1. Bi₄Sb₂S₉ (Cm, #8): r²SCAN+D3(BJ) direction-averaged hole mass mh (harmonic mean) 0.789 m_e
2. chlorothiazide (C₇H₆ClN₃O₄S₂) (P1, #1): r²SCAN+D3(BJ)-ATM (remark: doubtful: the cell isn't fully relaxed) direction-averaged hole mass mh (harmonic mean) 6.325 m_e
3. In₄Hf₂GeO₁₂ (P1, #1), using the In₄Hf₂SnO₁₂ cell parameters: DFT (PBEsol) (remark: doubtful) direction-averaged hole mass mh (harmonic mean) 5.295 m_e
4. RbCaCl₃ (P4/mbm, #127): DFT (r2SCAN) (remark: doubtful) direction-averaged hole mass mh (harmonic mean) 1.782 m_e